Computed values

Task: estimate the HSE06 ΔSCF on r²SCAN+rVV10 geometries result for an O atom (in C9H23Al2O2; bonded to C and 2 Al; one of 2 alike) of the adsorbed product of the step O-SiMe3* + [AlMe2(OiPr)]2 → O-Al2Me3(OiPr)2* + SiMe4 (earlier: SiMe3(NMe2) binds at O-H and loses NMe2 as HNMe2) on (101)-oriented α-cristobalite SiO2 with a single-silanol surface concentration of 4.9 × 10¹⁴ cm⁻² (areal coverage of 0.61 per square nanometer) (remark: its lab check passed, but had no case like this; the product may have lower forms).
Answer: O 1s binding energy (referenced to the vacuum level of the adsorbate-free surface, calibrated to one measured line) 537.89 eV and binding energy offset of the oxygen 1s photoemission peak from the substrate's own peak -0.07 eV

Q: What does CCSD(T)//ωB97X-D3(BJ) give for the gas-phase oxidative addition RhH(CO)3 + SiH2Cl2 → RhH(SiH2Cl)Cl(CO)3 (remark: the same calculation in ωB97M-V missed its lab check on activation energies; its basis overbinds saddles with such heavy atoms, so the barrier is probably too low)?
A: The enthalpic barrier at 298 K from infinitely separated reactants along the singlet reaction path is 56.6 kJ mol⁻¹.

Q: What does rev-vdW-DF2 give for SiI2N(CH3)2(ads) on Si-terminated TiSi2(111), C54 phase?
A: The shortest N–Si bond length between adsorbate and surface is 1.99 Å, the shortest Si–Ti bond length between adsorbate and surface is 2.55 Å, the shortest Si-Si bond length at the adsorbate/surface interface is 2.77 Å, the carbon–nitrogen bond length in the adsorbate is 1.48 Å, the nitrogen–silicon bond length in the adsorbate is 1.94 Å and the length of the longest Si-I bond within the adsorbed species is 2.56 Å.

Q: What does transition-state theory on r²SCAN+rVV10 give for the reaction O-[C4H12NSi]* + HfCp2Me2 → O-Hf(C5H5)2Me* + [C4H12NSi]Me (HfCp2Me2 = bis(cyclopentadienyl)dimethylhafnium) at a full inhibitor layer of bis(dimethylamino)dimethylsilane (bound by SiMe2(NMe2)2 + H* → SiC4H12N* + C2H7N; 1.7 per nm²), less one molecule per cell, on non-crystalline HfO2 with 6.7 surface OH groups per square nanometer (10 Pa gas pressure, 1.19 nm² cell) (remark: not checked against measurements; an unconfirmed saddle; one patch of a glass that a learned potential made; other bonds change too; with estimated vibrations)?
A: The log₁₀ of the net reaction rate per surface site (s⁻¹) at 150 °C, side reactions ignored is -22.8, the log₁₀ of the net reaction rate per surface site (s⁻¹) at 250 °C, side reactions ignored is -19.0 and the log₁₀ of the net reaction rate per surface site (s⁻¹) at 350 °C, side reactions ignored is -16.4.

Q: What does HSE06 give for Mg at the Al position (Mg_Al) in sapphire (alumina) (charge +1, spin 1, about C1 symmetry, nucleus: O with 4 Al at 1.88 to 2.04 Å, 6.87 Å from the atom with the most spin)?
A: The ¹⁷O A_iso is -11.7 MHz, the ¹⁷O dipolar hyperfine coupling T (A∥ = a_iso + 2T) is -15.5 MHz, the eQV_zz/h at the ¹⁷O nucleus is -1.34 MHz, the asymmetry parameter η is 0.88, the Voronoi spin population of the atom is 0.181 electrons and the integrated s spin density inside the atomic PAW sphere is 0.004 electrons.

Task: estimate the HSE06 on r²SCAN geometries result for a Ga atom (bonded to 4 O; 3.66 Å from the defect) at interstitial H (charge -1; as a hydroxyl; nearest metals In at 2.6 Å, In at 2.6 Å, In at 3.2 Å, Ga at 3.2 Å and In at 3.3 Å) in amorphous In-Ga oxide (In:Ga = 3:1) (remark: such values missed their lab check; a learned potential made the glass; it may ionize in a larger cell; metals trap two of the electrons, and in HSE06 such forms are almost never as stable as charge +1).
Answer: ⁷¹Ga quadrupolar coupling constant C_Q -15.1 MHz

Task: estimate the ωB97M-V/SMD//B3LYP-D4 result for the third transition state in the aqueous cleavage of the B-O bond of B(OH)2-OPO(OH)2 (a cluster model of borophosphosilicate glass) by water (3 further explicit waters, in pure water, associative path; at this point: B-O breaks).
Answer: B-O Wiberg bond order (bond to the leaving group) 0.36, IAO charge on the central B atom 0.92 e and IAO partial charge of the leaving oxygen atom -0.95 e

Task: estimate the ωB97X-D3(BJ) result for gaseous SeS⁺ (doublet, cation of: selenium monosulfide).
Answer: q_Hirshfeld(Se) 0.60 e, q_Hirshfeld(S) 0.40 e, integrated spin density on the Se atom (Hirshfeld partitioning) 0.54 and integrated spin density on the S atom (Hirshfeld partitioning) 0.46

Task: estimate the rev-vdW-DF2 result for RhCl(CO) on Al/Rh-terminated RhAl(110) (remark: this method missed its lab check).
Answer: formation energy with Rh(s), CH4(g), H2O(g), HCl(g) and H2(g) as reference species 0.15 eV

Q: What does RPBE on r²SCAN+rVV10 geometries give for one W atom on free-standing pristine monolayer InSe (remark: not checked against measurements; a trap on the path costs more to leave)?
A: The energy barrier for passing through the monolayer from the landing site is 0.26 eV.

Q: What does B2GP-PLYP-D3(BJ)//ωB97X-D3(BJ) give for the gas-phase dissociative ionization e⁻ + TiCl3Br → TiCl2Br + Cl⁺ + 2 e⁻ (remark: not checked against measurements)?
A: The thermochemical threshold at 0 K is 16.94 eV.

Task: estimate the r²SCAN+rVV10 result for Hf0.5Zr0.5O2:Ga (Pca2₁, 6.25% cation-site substitution, 1.56% of O sites vacant for charge balance) (epitaxially strained to the (111) plane of the polar phase at +1% biaxial strain, in its own lowest-energy orientation, single Hf15Zr15Ga2O63 SQS).
Answer: O effective coordination number 3.3 and average bond length of O 2.126 Å

Q: What does r²SCAN give for Cu diffusion by exchange with a vacancy in cubic titanium nitride (TiN) (Fm-3m) (occupying the Ti lattice site, associated with a missing Ti atom) (remark: not checked against measurements)?
A: The solute–vacancy binding energy (positive = attractive) is -0.02 eV.

Task: estimate the HSE06 (relaxed in HSE06) result for V_O in amorphous In-Ga-Zn-O (In:Ga:Zn = 1:4:1 at. ratio) (sample #4, 174 atoms) (remark: a learned potential made the glass; not checked against measurements; the RPA puts such levels lower in energy).
Answer: energy separation EC − ET for the +2/0 transition between the lowest-energy sites of the two charge states 0.28 eV

Task: estimate the ωB97X-D3(BJ) result for gaseous La(iPr-fmd)2 (name: bis(N,N'-diisopropylformamidinato)lanthanum).
Answer: ZPE correction 11.799 eV

Q: What does LAK on r²SCAN geometries give for an O atom (bonded to 3 In and 1 Ga; 2.89 Å from the defect) at an O vacancy (charge 0; the missing O was bonded to 3 In; nearest metals In at 1.9 Å, In at 1.9 Å, In at 2.0 Å, Ga at 3.5 Å and In at 3.8 Å) in amorphous multicomponent oxide with In, Ga and Zn cations in a mole ratio of 3:1:1 (remark: such values missed their lab check; a learned potential made the glass)?
A: The C_Q(¹⁷O) is 2.27 MHz.

Task: estimate the r²SCAN+rVV10//rev-vdW-DF2 result for the reaction Si2Cl6* → 2 SiCl3* on Si-terminated Mo5Si3(110) (remark: the same calculation in rev-vdW-DF2 missed its lab check; the path may rise further; a lower path, on which other bonds change too, may exist; only an estimate, as no saddle converged).
Answer: Ea from the adsorbed reactant 0.68 eV and transition-state energy relative to the gas-phase reactant 0.13 eV

Q: What does r²SCAN+rVV10 give for polar orthorhombic (Pca21) ZrO2 with Ba on 3.12% of the cation sites and compensating vacancies on 1.56% of the O sites ((001) film at +1% biaxial strain, one quasi-random Zr31BaO63 cell, single domain, axis 1 the long one and 3 along the polarization as counted from fluorite) (remark: not checked against measurements)?
A: The stiffness coefficient C11 is 306 GPa, the stiffness coefficient C22 is 341 GPa, the stiffness coefficient C33 is 338 GPa, the stiffness coefficient C23 is 107 GPa, the stiffness coefficient C13 is 88 GPa and the stiffness coefficient C12 is 104 GPa.

Task: estimate the LC-ωPBE-D3(BJ)/SMD//B3LYP-D4 result for the wet-etch step in which aqueous OH⁻ breaks the Ge-Si bond of the SiGe cluster model Ge(SiH3)2(OH)-SiH3 (3 extra explicit H2O, [etchant] = 1 M, direct route, no adduct) (remark: this method missed its lab check).
Answer: reactant-complex free energy at 25 °C, referenced to the free reactants 10.3 kJ mol⁻¹, ΔG(INT) relative to isolated reactants (bond cleaved, new group on central atom, T = 25 °C) 94.9 kJ mol⁻¹, Gibbs energy ΔG of transition state 2 (transfer of hydrogen) relative to the infinitely separated reactants at 25 °C 98.7 kJ mol⁻¹ and free energy of the product complex with respect to the isolated reactants at 25 °C 14.3 kJ mol⁻¹

Q: What does r²SCAN + spin-orbit coupling give for La3Sn4 (Cmcm) (r2SCAN structure, axes a < b < c)?
A: The average carrier speed at the Fermi level is 4.06 ×10⁵ m/s.

Q: What does a mean-field microkinetic model on RPBE//rev-vdW-DF2 (worse than guessing on published processes) give for thermal ALD of Mo on Mo(110) from Mo(PhEt)2, then O2 (doses: 10 Pa for 2 s then 100 Pa for 10 s, with 5 s purges, PhEt: ethylbenzene) (remark: this model missed its lab check; the model has no sink for the precursor's carbon, so any that stays limits growth; saturation is unsure, as dense layers rebuild the surface; no growth of Mo, with solid Mo4O11 favoured; that may be false, as this functional puts deposition too far uphill)?
A: The net Mo gain per ALD cycle at a substrate temperature of 100 °C is 0.00 atoms/nm², the net Mo gain per ALD cycle at a substrate temperature of 200 °C is 0.00 atoms/nm², the net Mo gain per ALD cycle at a substrate temperature of 300 °C is 0.00 atoms/nm² and the net Mo gain per ALD cycle at a substrate temperature of 400 °C is 0.00 atoms/nm².

Q: What does harmonic transition-state theory on r²SCAN+rVV10//rev-vdW-DF2 give for the reaction CH3NH2* → CH3* + NH2* on Si-terminated IrSi(011) (axes b < a < c) (remark: the same calculation in rev-vdW-DF2 missed its lab check on barriers)?
A: The 200 °C forward rate constant, log10(k/s⁻¹) is -6.7, the 300 °C forward rate constant, log10(k/s⁻¹) is -3.2, the 400 °C forward rate constant, log10(k/s⁻¹) is -0.7, the log10 of the reverse rate constant in s⁻¹ at 300 °C, per site at unit coverages is -12.0 and the log10 of the reactive sticking probability at 300 °C is -4.7.

Task: estimate the r²SCAN with HSE06 band edges result for Ag at the Ga position (Ag_Ga) in cubic gallium arsenide (μi = μi(pure element) for every species) (remark: not checked against measurements).
Answer: energy of defect formation with the Fermi level at the gap centre 2.35 eV and energetically most favorable charge state, Fermi level halfway between VBM and CBM -2 e

Q: What does transition-state theory on r²SCAN+rVV10 give for the reaction Si-H + HF → Si-F + H2 of one molecule with one Si-H bond in hydrogenated amorphous silicon, with 10% H (modelled as H12Si108) (at one 1.49 Å bond picked for a low transition state, with the attacked Si bonded to H at 1.49, H at 1.49, Si at 2.30 and Si at 2.30 Å, and the leaving H to Si at 1.49 Å, the 1st of 2 such) (remark: not checked against measurements; a learned potential made the glass; other bonds change too; some cells of the glass have a lower form; the highest of 2 saddles; no tunnelling or back reaction)?
A: The log10(r/s⁻¹) for the per-bond rate r at 400 °C and an equilibrium gas pressure of 1 bar is -1.1 and the log10(r/s⁻¹) for the per-bond rate r at 900 °C and an equilibrium gas pressure of 1 bar is 1.8.